Calculated properties

When RbLiP2O6 (Fdd2, orthorhombic) is calculated with DFT-r2SCAN, the electrons per atom (filled shells, Rb 4p) is 6.0, the band centre from the valence band top (filled shells, Rb 4p) is -8.07 eV, the electrons per atom (filled shells, P 3p) is 1.2, the band centre from the valence band top (filled shells, P 3p) is -5.31 eV, the electrons per atom (filled shells, O 2p) is 5.1 and the band centre from the valence band top (filled shells, O 2p) is -2.55 eV.